Compound, Case, Method, Remark, Result
silanol-terminated α-quartz SiO₂(0001) slab (geminal SiOH: 9.7 nm⁻²), "surface O atom (bonded to Si, and to Hf of the adsorbate; 0.3 Å below the adsorbate-free surface's top heavy atom) beside the adsorbed product of the step O-H* + HfCl4 → O-HfCl3* + HCl, θ = 0.70 nm⁻²", r2SCAN on r2SCAN+rVV10 geometries, the product may have lower forms, "ground-state partial charge on O from Bader analysis -1.42 e; QTAIM charge of O in the presence of the core hole, including the hole's charge -0.82 e"
"hydroxylated α-Al2O3(0001), with 15.3 bridging OH per nm²", "surface O atom (bonded to H and 2 Al, and to Hf of the adsorbate; donating 2 H bonds to O; level with the adsorbate-free surface's top heavy atom) beside the adsorbed product of the step O-H* + O-Hf(OH)3* → (O)2Hf(OH)2* + H2O (earlier: HfCl4 binds at O-H and loses Cl as HCl, then H2O replaces the grafted group's Cl with OH, releasing HCl (three times)), coverage 0.73 per nm²", r2SCAN on r2SCAN+rVV10 geometries, the product may have lower forms, "ground-state partial charge on O from Bader analysis -1.51 e; QTAIM charge of O in the presence of the core hole, including the hole's charge -0.96 e"
amorphous HfO₂ with 6.7 OH groups/nm², "O atom (bonded to C, and to Hf of the surface) of intact adsorbed EtCOOH, θ = 0.84 nm⁻²", r2SCAN on r2SCAN+rVV10 geometries, "one small patch, and a learned potential made the glass", "ground-state partial charge on O from Bader analysis -1.25 e; QTAIM charge of O in the presence of the core hole, including the hole's charge -0.72 e; Bader electrons gained by the adsorbate upon core-hole creation (overestimates the charge transfer) 0.16"
"(OH + H)/Si(100)-(2×1) (one pair per dimer, all OH on one side of the row)", "surface O atom (bonded to H and Si, and to Zr of the adsorbate; level with the adsorbate-free surface's top heavy atom; one of 2 alike) beside intact adsorbed ZrCl4, θ = 0.85 nm⁻²", r2SCAN on r2SCAN+rVV10 geometries, -, "ground-state partial charge on O from Bader analysis -1.50 e; QTAIM charge of O in the presence of the core hole, including the hole's charge -0.92 e"
hydroxylated monoclinic ZrO₂ (-111) facet with 4.5 μ-OH groups per nm², surface O atom (bonded to 3 Zr; 1.2 Å below the surface's top heavy atom; one of 9 alike), r2SCAN on r2SCAN+rVV10 geometries, -, "ground-state partial charge on O from Bader analysis -1.34 e; QTAIM charge of O in the presence of the core hole, including the hole's charge -0.82 e; peak-to-peak variation of the initial-state oxygen 1s shift among like atoms 0.35 eV"
"4H-SiC(0001), with one H on each top Si atom", "O atom (in OH; bonded to H, and to Si of the surface; donating an H bond to N) of reacted N2O (split into N2 (with no bond to the surface) and OH (with H from the slab, on Si)), coverage 1.02 per nm²", r2SCAN on r2SCAN+rVV10 geometries, other products may be lower, "ground-state partial charge on O from Bader analysis -1.48 e; QTAIM charge of O in the presence of the core hole, including the hole's charge -0.86 e; Bader electrons gained by the adsorbate upon core-hole creation (overestimates the charge transfer) 0.20"
W(001)/Hf₀.₅Zr₀.₅O₂/W(001) heterostructure with Hf₀.₅Zr₀.₅O₂ in the orthorhombic phase, O atom (bonded to 2 Hf at 2.10 to 2.14 Å and 2 W at 2.17 Å; 1.5 Å into the orthorhombic Hf0.5Zr0.5O2 from the electrode's outer plane that the polarization points towards) in a stack, DFT-r2SCAN, one small model of the interface, Bader partial charge q of oxygen (ground state) -1.33 e; increase in electron population on the core-hole atom from states within about 1 eV of the Fermi energy -0.02
Ir(111) with a quarter monolayer of O adsorbed at fcc hollows in a (2×2) pattern, "O atom (bonded to Ru) of intact adsorbed RuO4, θ = 0.98 nm⁻²", r2SCAN on r2SCAN+rVV10 geometries, a bond of the surface opens, "ground-state partial charge on O from Bader analysis -0.58 e; QTAIM charge of O in the presence of the core hole, including the hole's charge -0.49 e; Bader electrons gained by the adsorbate upon core-hole creation (overestimates the charge transfer) 0.95"